First-principles data

| compound | symmetry | case | method | remark | A_iso(⁶⁹Ga) [MHz] | b(⁶⁹Ga) (axial hf term, A∥ = a + 2b) [MHz] |
|---|---|---|---|---|---|---|
| wurtzite GaN | - | defect pair of Ga-site Ca and Ga-site Fe (Ca_Ga–Fe_Ga), charge +1, spin 5/2, about Cs symmetry, nucleus: Ga with 4 N at 1.91 to 1.96 Å, 3.23 Å from the atom with the most spin, mean of 2 alike | DD-PBE0 on HSE06 geometries | the ground state is unsure; the isotropic part lacks core polarization | 12.1 | 1.84 |
| β-Ga2O3 | C2/m, monoclinic | Ga-site W (W_Ga), charge 0, spin 3/2, on the Ga site with 6 O at a mean 2.00 Å, about Cs symmetry, nucleus: Ga with 4 O at 1.83 to 1.87 Å, 3.33 Å from the atom with the most spin | PBEsol on HSE06 geometries | rough, as it's sensitive to the k-mesh; the isotropic part lacks core polarization | 9.04 | 0.49 |